DFT results

compound & space group & case & method & remark & result \\
\hline
amorphous SiO2 with 4.1 OH per nm² & - & surface O atom (bonded to H and Si, and to Al of the adsorbate; donating an H bond to O; 0.1 Å below the adsorbate-free surface's top heavy atom) beside intact adsorbed AlHMe2, coverage 0.69 per nm² & r²SCAN ΔSCF on r²SCAN+rVV10 geometries & its lab check passed, but had no case like this; one small patch, and a learned potential made the glass; the surface is metastable, as it has a lower form; at best metastable, as a reacted form is lower & O 1s binding energy (referenced to the vacuum level of the adsorbate-free surface, calibrated to one measured line) 538.89 eV; E$_B$(O 1s) − E$_B$(substrate O 1s) 0.68 eV; initial-state component of the O 1s binding energy shift with respect to the substrate line 0.49 eV; final-state (screening) contribution to the O 1s binding energy shift from the substrate line 0.19 eV \\
amorphous GaZnO_x (Ga/Zn = 5/1) & - & O atom (bonded to 3 Ga at 1.85 to 1.90 Å), defect-free, melt-quenched sample 1 & r²SCAN with semicore states & such values missed their lab check; a learned potential made the glass & ¹⁷O quadrupole coupling constant (C_Q) 6.35 MHz \\
ion-pair production in the gas phase (e + SnCl$_4$(NH$_3$) → NH$_3$⁺ + SnCl$_4$⁻ + e) & - & - & B2GP-PLYP-D3(BJ)//ωB97X-D3(BJ) & not checked against measurements & thermochemical threshold at 0 K 8.20 eV \\
baddeleyite (zirconium(IV) oxide) & - & H at an interstitial site complexed with a F dopant on an O site, charge +1, spin 1/2, on the O site with 3 Zr at a mean 2.09 Å, about C1 symmetry, nucleus: Zr with 7 O at 2.05 to 2.25 Å, 3.34 Å from the atom with the most spin & DD-PBE0 on HSE06 geometries & not checked against measurements; this charge is never the stable one & C$_Q$(⁹¹Zr) -30.5 MHz \\
adsorption structure of Si$_2$H$_6$ on bare, non-hydroxylated m-HfO$_2$($\bar{1}$11) & - & adsorbed as the whole molecule, 0.76 per square nanometre & ωB97M-V//r²SCAN+rVV10 & not checked against measurements; at best metastable, as a reacted form is lower in r2SCAN+rVV10 & ΔE$_{ads}$ (negative means binding) -1.14 eV \\
NbI3 & P63/mcm & - & rev-vdW-DF2 & has imaginary modes; open d shells are described poorly without a U & atomic volume 35.4 Å³/atom \\
clean p(2×2) Si(100) with tilted (buckled) surface dimers and adsorbed CF$_4$ & - & adsorbed as the whole molecule, 0.85 per square nanometre & r²SCAN+rVV10 & - & surface deformation energy 0.00 eV; E(adsorbate in adsorbed geometry) − E(relaxed free adsorbate) 0.00 eV; interaction energy between the distorted adsorbate and distorted surface -0.21 eV; change in nonlocal dispersion energy on adsorption -0.14 eV; adsorption ΔZPE 0.01 eV; highest harmonic ν̃ of the adsorbate 1242 cm⁻¹ \\
the gas-phase ion-pair formation e⁻ + GeCl(OMe) → Ge(OMe)⁺ + Cl⁻ + e⁻ & - & - & B2GP-PLYP-D3(BJ)//ωB97X-D3(BJ) & not checked against measurements & thermochemical threshold at 0 K 7.17 eV \\
a-Si$_2$N$_2$O with mixed termination (1.7 NH$_2$ + 3.4 OH + 3.4 NH per nm²) & - & reaction N-H* + B2H6 → N-B2H5* + H2, 10 Pa gas pressure, 1.18 nm² cell & transition-state theory on optB88-vdW//r²SCAN+rVV10 & r2SCAN+rVV10 missed its lab check on sticking probabilities; a lower path may exist; its edge-sharing tetrahedra may be unusually reactive; one patch of a glass that a learned potential made; other bonds change too; the slab has a lower form; with estimated vibrations & base-10 logarithm of the per-site net rate in s⁻¹ at 150 °C, assuming no competing reactions -8.7; base-10 logarithm of the per-site net rate in s⁻¹ at 250 °C, assuming no competing reactions -6.9; base-10 logarithm of the per-site net rate in s⁻¹ at 350 °C, assuming no competing reactions -5.6; base-10 logarithm of the per-site net rate in s⁻¹ at 450 °C, assuming no competing reactions -4.6 \\
amorphous Si$_3$N$_4$ surface with 4.3 NH$_2$ nm⁻² and 4.3 NH nm⁻² & - & reaction [C4H10O3Si]H* + RuO4 → [C4H10O3Si]ORuO2(OH)* at a full inhibitor layer of butyltrihydroxysilane (bound by Si(nBu)(OH)3 + NH2* → SiC4H11O3* + NH3; 3.4 per nm²), 10 Pa gas pressure, 1.16 nm² cell & transition-state theory on HSE06-D3(BJ)//r²SCAN+rVV10 & not checked against measurements; its edge-sharing tetrahedra may be unusually reactive; its electronic state is in doubt; one patch of a glass that a learned potential made; the slab has a lower form; with estimated vibrations & base-10 logarithm of the per-site net rate in s⁻¹ at 150 °C, assuming no competing reactions -3.7; base-10 logarithm of the per-site net rate in s⁻¹ at 250 °C, assuming no competing reactions -2.9; base-10 logarithm of the per-site net rate in s⁻¹ at 350 °C, assuming no competing reactions -2.3 \\
InGaZnO$_4$ in a low-density amorphous state at 4.75 g/cm³ & - & Ga atom (bonded to 4 O; 3.12 Å from the defect) at an O vacancy (charge 0; the missing O was bonded to 1 In and 2 Zn; nearest metals In at 2.0 Å, Zn at 2.2 Å, Zn at 2.6 Å, Ga at 3.1 Å and Ga at 3.3 Å) & LAK on r²SCAN geometries & such values missed their lab check; a learned potential made the glass; includes a lasting rearrangement of the glass & ⁷¹Ga quadrupolar coupling constant C_Q 20.3 MHz \\
aqueous [Si(C6H5O3)(OH)4]⁻ & - & trigonal bipyramidal, singlet, ligand bound by 1 phenolic O; ligand, in any protonation state: maltolate & B3LYP-D4/C-PCM with no outer waters & - & length of the O–H bond to the most positive H atom 0.967 Å; zero-point energy 421.3 kJ mol⁻¹; coordination number of Si 5 \\
H$_2$SO$_4$-promoted aqueous hydrolysis of the B–O bond in the borosilicate glass model cluster B(OH)$_2$–OSi(OH)$_3$ & - & associative mechanism, 3 additional explicit waters, preformed etchant complex at 1 mol/L & r²SCAN-D4/SMD//B3LYP-D4 & this method missed its lab check & ΔG‡ at 25 °C (maximum rise in G from the reactants or any prior minimum) 48.2 kJ mol⁻¹; log10 of the Eyring rate constant per bond (s⁻¹) at 25 °C and 1 M preassociated etchant 4.3 \\
wurtzite zinc monoxide & P6$_3$mc & H at an interstitial site complexed with a Cu dopant on a Zn site, minimum-energy configuration at every charge state & HSE06 hybrid DFT & not checked against measurements & algebraically smallest eigenvalue of P$_{ij}$, the elastic dipole tensor, in the +1 charge state with E$_F$ at the valence-band edge (positive if the crystal expands) 3.4 eV; elastic dipole P$_{mid}$ (intermediate eigenvalue, positive for outward expansion of the crystal), charge +1, E$_F$ = VBM 9.2 eV; highest principal component of the elastic dipole tensor, P$_{max}$ (charge state +1, Fermi level at the valence band maximum, positive for expansion of the host) 9.7 eV \\
single-atom Co on a suspended graphene sheet with a 4O-substituted divacancy rim & - & relaxed adsorption geometry & r²SCAN+rVV10 & - & electrons lost by Co according to Bader charge analysis 0.96 e; Hirshfeld spin moment of Co 2.05 Bohr magnetons; total spin magnetic moment 3 Bohr magnetons; minimum Co–C separation 1.87 Å; minimum Co–O separation 1.89 Å \\
4H-SiC (space group P6₃mc) in which B replaces 2.78% of the Si atoms (1.3×10²¹ cm⁻³) & - & periodically repeated neutral dopants, h site coordinated by 4 C, r2SCAN lattice constants of the pristine host, site symmetry 3m, no SOC & r2SCAN meta-GGA & the same calculation in HSE06 missed its lab check; another form is close in energy, and other methods may prefer it & conductivity effective mass of the undoped host with the same number of holes in the rigid-band model 1.07 m0; unscreened plasma frequency ħω_p (rigid-band model of the undoped host, same hole density) 1.32 eV \\
polar orthorhombic (Pca21) HfO$_2$ with Pb on 3.12% of the cation sites and compensating vacancies on 1.56% of the O sites & - & cell and ions relaxed to zero stress, single Hf$_{31}$PbO$_{63}$ SQS cell & r²SCAN+rVV10 & - & density (ρ) 10.522 g/cm³; effective polar phonon frequency ω$_{eff}$ 305 cm⁻¹ \\
homogeneous gas reaction MoO$_2$Br$_2$ + SiF$_2$ → MoO$_2$(SiBrF$_2$)Br (bond insertion) & - & - & ωB97X-D3(BJ) & a species has a lower, rearranged form & 298 K reaction entropy at 1 bar -155.3 J/(mol K); zero-point energy correction to the reaction enthalpy 6.4 kJ mol⁻¹ \\
gaseous InH3(SMe2) & - & name: (dimethyl sulfide)trihydridoindium & ωB97M-V//ωB97X-D3(BJ) & not checked against measurements & first vertical ionization energy 9.65 eV; adiabatic electron affinity (optimised anion fragmented but still loosely held together) 0.27 eV; vertical detachment energy of the anion (weakly bound fragments) 3.82 eV \\
clean GaAs(111)A-2×2 & - & neutral Si atom on Ga's site, 1.66 nm² cell & r²SCAN+rVV10 & - & bond-averaged d(Si–host) for Si in the surface atomic layer 2.37 Å; bond length averaged over all bonds from a third-atomic-layer Si atom to the host lattice 2.40 Å; mean length of the Si atom's bonds to the host (in the fifth atomic layer) 2.39 Å \\
cyclo[CCHCHCHCH]_ad → CHCHCHCHC_ad on the (111) surface of Rh & - & - & harmonic transition-state theory on rev-vdW-DF2 & this method missed its lab check on barriers & log10 of the forward rate constant in s⁻¹ at 200 °C 4.3; log10 of the forward rate constant in s⁻¹ at 300 °C 5.8; log10 of the forward rate constant in s⁻¹ at 400 °C 6.9; log10 of the reverse rate coefficient in s⁻¹ at 300 °C 0.9 \\
electron-attachment-induced fragmentation of vapor-phase IrI$_2$ into IrI⁻ and neutral I & - & - & CCSD(T)//ωB97X-D3(BJ) & not checked against measurements; includes a large, rough spin-orbit shift; a ground state's spin is unsure & thermochemical threshold at 0 K 0.74 eV \\
in-plane C diffusion at the Rh(111)/TiN(111) coincidence interface (N-terminated TiN) & - & 16:13 heterointerface supercell, azimuthal angle 13.9°, misfit strain of -0.4% and -0.4% accommodated in TiN & RPBE & the same calculation in r2SCAN missed its lab check; an idealized interface & segregation energy relative to the most stable site in bulk Rh (negative = favourable) -0.16 eV \\
bare NiAl(110) & - & Cl atom (bonded to In) of intact adsorbed InCl3, coverage 1.08 per nm² & r²SCAN on r²SCAN+rVV10 geometries & a charge-transfer final state, so the main line may lie higher & Bader charge on Cl in the core-hole state, including the charge of the hole 0.06 e; increase in the adsorbate's Bader electron population with the core hole (an overestimate of the charge transfer) 0.67 \\